Simulation summary

Q: What does DFT (PBEsol) give for CuAu-ordered AlGaAs2 (P-4m2) (+1.5% biaxial strain in the (110) plane)?
A: The V/N is 23.1 Å³/atom.

Q: What does DFT-LDA give for monoclinic SnVS4 (No. 10) ((100) in-plane biaxial strain of -3%)?
A: The total magnetic moment per atom is 0.10 μB per atom.